{"formula": "SiH3(NiPr2) adsorbed on α-quartz SiO2(0001) with 9.7 × 10¹⁴ geminal silanols per cm²", "case": "coverage 0.70 per nm², intact", "xc": "r²SCAN+rVV10", "substrate deformation energy E_def,sub [eV]": 0.37, "adsorbate deformation energy [eV]": 0.09, "adsorbate-surface interaction energy E_int at the adsorbed geometry [eV]": -1.16, "non-local dispersion part of the adsorption energy [eV]": -0.41}
{"formula": "benzotriazole adsorbed on bare Si(100), with buckled dimers (p(2×2))", "case": "coverage 0.85 per nm², intact", "xc": "r²SCAN+rVV10", "substrate deformation energy E_def,sub [eV]": 1.17, "adsorbate deformation energy [eV]": 4.16, "adsorbate-surface interaction energy E_int at the adsorbed geometry [eV]": -7.56, "non-local dispersion part of the adsorption energy [eV]": -0.44}
{"formula": "aniline adsorbed on aminated monoclinic HfO2(001), with 3.8 bridging NH2 and 3.8 bridging OH per nm²", "case": "coverage 0.95 per nm², intact", "xc": "r²SCAN+rVV10", "remark": "the surface is metastable, as it has a lower form", "substrate deformation energy E_def,sub [eV]": 0.22, "adsorbate deformation energy [eV]": 0.05, "adsorbate-surface interaction energy E_int at the adsorbed geometry [eV]": -1.28, "non-local dispersion part of the adsorption energy [eV]": -0.43}
{"formula": "atomic F on adsorbate-free rutile TiO2(110)", "case": "coverage 0.87 per nm²", "xc": "r²SCAN+rVV10", "remark": "a self-trapped state could be lower; the gap nearly closes, so it's sensitive to the cell and method", "substrate deformation energy E_def,sub [eV]": 1.79, "adsorbate-surface interaction energy E_int at the adsorbed geometry [eV]": -4.30, "non-local dispersion part of the adsorption energy [eV]": -0.07, "change in zero-point vibrational energy on adsorption [eV]": 0.06, "harmonic wavenumber of the highest-frequency adsorbate mode [cm⁻¹]": 730}
{"formula": "SiMe4 adsorbed on hydroxylated α-Al2O3(0001), with 15.3 bridging OH per nm²", "case": "coverage 0.73 per nm², intact", "xc": "r²SCAN+rVV10", "substrate deformation energy E_def,sub [eV]": 0.02, "adsorbate deformation energy [eV]": 0.01, "adsorbate-surface interaction energy E_int at the adsorbed geometry [eV]": -0.47, "non-local dispersion part of the adsorption energy [eV]": -0.29}